Computed values

Crystal & Symmetry & System & Functional & Remark & Surface energy [J/m2] \\
\hline
(010) Mg1 S4 Zn3 surface & Cm, #8 & 5.8 Å film & r²SCAN+D3(BJ) & doubtful: it includes the strain energy of another functional's geometry & 0.7 \\
(110) B2 VRu surface & - & 8.4 Å film & rVV10 & doubtful: it includes the strain energy of another functional's geometry & 2.5 \\
(010) F6 Sr1 Te1 surface & C2/m, #12 & 9.5 Å film & HISS+SOC & doubtful: it includes the strain energy of another functional's geometry & 0.4 \\
(110) Ce1 O1 surface & Fm-3m, #225 & 12.2 Å film & DFT-PBEsol & - & 1.8 \\
(11-20) C4 Nb3 W1 surface & R-3m, #166 & 7.8 Å film & DFT (r2SCAN) & - & 3.0 \\
(110) Ag4 Cu1 surface & P4/mmm, #123 & 4.0 Å film & r²SCAN+D3(BJ) & - & 1.4 \\
Pd8GaTe2 & P-1 & (100) surface, 8.1 Å film & rev-vdW-DF2 & doubtful: it includes the strain energy of another functional's geometry & 1.2 \\
(110) Cu2 Pd3 surface & P4/mmm, #123 & 7.7 Å film & SevenNet-0 (machine-learned potential) & - & 1.4 \\
(001) Al1 Fe1 Ge1 surface & P4/nmm, #129 & 16.4 Å film & AM05 & doubtful: it includes the strain energy of another functional's geometry & 1.5 \\
MgLaRhSi2 & I-4m2 & (100) surface, 10.3 Å film & hybrid DFT (HSE06) & doubtful: it includes the strain energy of another functional's geometry & 1.5 \\
(100) Al2 Ni3 surface & Fdd2, #43 & 4.2 Å film & SOGGA & doubtful: it includes the strain energy of another functional's geometry & 2.3 \\
(001) Ga1 Ge1 Mn1 surface & I4/mmm, #139 & 5.7 Å film & rVV10+SOC & doubtful: it includes the strain energy of another functional's geometry & 1.1 \\
(11-20) Li1 Lu1 S1 Te1 surface & P3m1, #156 & 12.2 Å film & AM05 & doubtful: it includes the strain energy of another functional's geometry & 0.6 \\
Zr5MnSb2 & I4/mcm & (101) surface, 12.2 Å film & DFT (LDA) & doubtful: it includes the strain energy of another functional's geometry & 1.8 \\
(11-20) Ba2 Pt1 Si1 surface & R3m, #160 & 4.3 Å film & hybrid DFT (HSE06) & doubtful: it includes the strain energy of another functional's geometry & 0.5 \\
(11-20) Al1 In1 Se2 surface & R3m, #160 & 5.6 Å film & DFT (r2SCAN) & - & 0.3 \\
(110) As2 Pd8 Pt1 surface & C2/m, #12 & 7.7 Å film & r²SCAN+SOC & doubtful: it includes the strain energy of another functional's geometry & 1.4 \\
Zr2TiIr2In3 & Amm2 & (010) surface, 19.3 Å film & DFT-PBEsol & - & 1.9 \\
(010) Be2 Hg1 Se4 Zn1 surface & Cm, #8 & 9.7 Å film & CHGNet 0.3.0 (machine-learned potential) & - & 0.2 \\
MgIn2P2 & P63/mmc & (10-10) surface, 6.8 Å film & DFT (LDA) & doubtful: it includes the strain energy of another functional's geometry & 1.2 \\
Li2Cu2TiS4 & I-42m & (001) surface, 11.2 Å film & DFT-PBEsol & - & 0.4 \\
Au3Ag2 & P4/m & (110) surface, 9.0 Å film & EAM (force field) & - & 1.1 \\
(010) Al1 La2 Si1 surface & Amm2, #38 & 9.0 Å film & DFT-PBEsol & - & 1.2 \\
(001) Ag1 W1 surface & Cmme, #67 & 9.3 Å film & OFR2 & doubtful: it includes the strain energy of another functional's geometry & 1.1 \\